HSE run on La3BiO6 [R-3], S substituting for O (site 2 of 2), 1 in 24 finished: lattice constant a = 10.21 Å, lattice constant c = 12.10 Å, mean distance from the doped site to its 4 nearest neighbours = 2.879 Å, change in volume per atom = 1.185 %
r²SCAN run on AsSe2, 2D form finished: lattice constant a = 3.878 Å, lattice constant b = 15.16 Å, height between the outermost atoms = 3.076 Å
HSE run on Ge2HfO8Ti [#8] finished: lattice constant a = 10.47 Å, lattice constant b = 3.764 Å, lattice constant c = 7.513 Å
r²SCAN run on La2O6PbSn [#146], phosphorus-on-oxygen substitution (3-fold site), 1 out of 24 finished: lattice constant a = 6.085 Å, lattice constant c = 15.67 Å, mean distance from the doped site to its nearest neighbour = 2.491 Å, change in volume per atom = 1.863 %
GGA-PBEsol run on B2Fe3Pu [#191], lanthanum-on-plutonium substitution, 16.7% La doping (remark: doubtful) finished: lattice constant a = 5.112 Å, lattice constant c = 2.801 Å, mean distance from the doped site to its 20 nearest neighbours = 2.954 Å, change in volume per atom = 1.153 %
GGA-PBEsol run on BaFeP [P4/nmm] finished: lattice constant a = 3.802 Å, lattice constant c = 9.837 Å
r²SCAN run on Si2Ti3 [#127] finished: lattice constant a = 6.672 Å, lattice constant c = 3.398 Å
r²SCAN run on stannite-type CZTS, platinum-on-zinc substitution, 1 out of 4 finished: lattice constant a = 5.421 Å, lattice constant c = 10.81 Å, mean distance from the doped site to its 4 nearest neighbours = 2.349 Å, change in volume per atom = 0.175 %
HSE run on MgTa2O6 (magnesium tantalate) [#136], tin-on-magnesium substitution, 1 out of 4 finished: lattice constant a = 4.776 Å, lattice constant c = 9.341 Å, mean distance from the doped site to its 6 nearest neighbours = 2.304 Å, change in volume per atom = 3.989 %
GGA-PBEsol run on Ti5PtZn2 [C2/m] finished: lattice constant a = 5.384 Å, lattice constant b = 5.391 Å, lattice constant c = 8.811 Å
HSE run on F4MgMn [#15] finished: lattice constant a = 6.952 Å, lattice constant b = 10.93 Å, lattice constant c = 4.968 Å, density = 3.703 g/cm³, mean distance to the nearest neighbour = 2.000 Å, β of the conventional cell = 132.5 °
r²SCAN+rVV10 run on NbS8SnW2 [#156], indium-on-tungsten substitution (site 2 of 2), 1 out of 6 finished: lattice constant a = 3.358 Å, lattice constant c = 24.61 Å, mean distance from the doped site to its 6 nearest neighbours = 2.648 Å, change in volume per atom = 2.783 %
r²SCAN run on BaO6Ti4 [#123] finished: lattice constant a = 4.009 Å, lattice constant c = 8.234 Å
r²SCAN run on GeTiZr [#139] finished: lattice constant a = 3.812 Å, lattice constant c = 14.94 Å
r²SCAN run on Au2CuSn4 [#12] finished: lattice constant a = 12.77 Å, lattice constant b = 4.186 Å, lattice constant c = 7.078 Å
HSE run on wurtz-kesterite Li2Se4SnZn, sodium-on-lithium substitution (site 1 of 2), 1 out of 8 finished: lattice constant a = 6.772 Å, lattice constant b = 7.103 Å, lattice constant c = 10.87 Å, mean distance from the doped site to its 4 nearest neighbours = 2.799 Å, change in volume per atom = 2.241 %
r²SCAN run on VSe (vanadium monoselenide) [#63], tin-on-vanadium substitution, 1 out of 16 finished: lattice constant a = 3.864 Å, lattice constant b = 6.458 Å, lattice constant c = 6.129 Å, mean distance from the doped site to its 6 nearest neighbours = 2.817 Å, change in volume per atom = 3.599 %
r²SCAN+D3(BJ) run on CuSiO3 (copper metasilicate) [#51], scandium-on-copper substitution, 25% Sc doping (remark: not the ground state) finished: lattice constant a = 9.025 Å, lattice constant b = 2.853 Å, lattice constant c = 4.637 Å, mean distance from the doped site to its 4 nearest neighbours = 2.013 Å, change in volume per atom = 4.803 %
r²SCAN run on Ba2AlNbO6 [P4/mmm] finished: lattice constant a = 4.012 Å, lattice constant c = 7.999 Å
r²SCAN run on Pb3S3Sn2Te2 [#8] finished: lattice constant a = 14.25 Å, lattice constant b = 4.327 Å, lattice constant c = 11.04 Å
r²SCAN run on CsCrTe2 [C2/m] finished: lattice constant a = 7.292 Å, lattice constant b = 4.209 Å, lattice constant c = 8.940 Å, density = 5.535 g/cm³, mean distance to the nearest neighbour = 3.053 Å, mean distance from Cs to its 12 nearest neighbours = 3.991 Å
r²SCAN run on LaCoC2 [Amm2], Rh substituting for Co, 1 in 8 finished: lattice constant a = 3.923 Å, lattice constant b = 4.551 Å, lattice constant c = 6.186 Å, mean distance from the doped site to its 4 nearest neighbours = 2.124 Å, change in volume per atom = 1.453 %
r²SCAN run on Sc3Pt3CuGe2 [P-62m] finished: lattice constant a = 6.598 Å, lattice constant c = 3.969 Å, density = 10.31 g/cm³, mean distance to the nearest neighbour = 2.586 Å, shortest distance between two atoms = 2.539 Å
r²SCAN run on As2K2OSc2 [#139], barium-on-potassium substitution, 1 out of 10 finished: lattice constant a = 4.365 Å, lattice constant c = 16.91 Å, mean distance from the doped site to its 14 nearest neighbours = 3.610 Å, change in volume per atom = 0.027 %
r²SCAN run on hexagonal zinc selenide, carbon-on-zinc substitution, 1 out of 18 finished: lattice constant a = 3.985 Å, lattice constant c = 6.543 Å, mean distance from the doped site to its 4 nearest neighbours = 2.312 Å, change in volume per atom = -1.163 %
GGA-PBEsol run on CuFeBr2I2 [C2] (remark: not the ground state) finished: lattice constant a = 8.356 Å, lattice constant b = 10.87 Å, lattice constant c = 5.824 Å
r²SCAN run on Ni3Pt2Sn4 [#156] finished: lattice constant a = 4.166 Å, lattice constant c = 10.44 Å
r²SCAN run on Bi2LaLi2Na [#12], potassium-on-sodium substitution, 1 out of 4 finished: lattice constant a = 8.402 Å, lattice constant b = 4.848 Å, lattice constant c = 7.878 Å, mean distance from the doped site to its 14 nearest neighbours = 3.401 Å, change in volume per atom = 2.775 %
r²SCAN run on AgInO4Pt [#74], nickel-on-silver substitution, 1 out of 4 finished: lattice constant a = 6.280 Å, lattice constant b = 6.529 Å, lattice constant c = 9.010 Å, mean distance from the doped site to its 4 nearest neighbours = 2.091 Å, change in volume per atom = -2.206 %
r²SCAN run on Cu4Ni2Sc [#139], tantalum-on-scandium substitution, 1 out of 4 finished: lattice constant a = 6.086 Å, lattice constant c = 4.694 Å, mean distance from the doped site to its 20 nearest neighbours = 2.969 Å, change in volume per atom = -1.020 %
r²SCAN run on Nb4W2RuCu [R-3m] finished: lattice constant a = 4.506 Å, lattice constant c = 22.13 Å
HSE run on CFKMnO3 [#188], gold-on-manganese substitution, 1 out of 6 (remark: not the ground state) finished: lattice constant a = 5.154 Å, lattice constant c = 8.714 Å, mean distance from the doped site to its 5 nearest neighbours = 2.391 Å, change in volume per atom = 2.448 %